Computed values

bare Ta(110), C atom (bonded to 3 H and Si; one of 5 alike) of intact adsorbed SiMe3(NHSiMe3), coverage 0.81 per nm²
functional: r2SCAN ΔSCF on r2SCAN+rVV10 geometries
remark: not checked against measurements
initial-state part of the C 1s shift (relative to C bonded to 3 H and Si in gaseous SiMe3(NHSiMe3), after adding the adsorbate-free surface's work function): 1.87 eV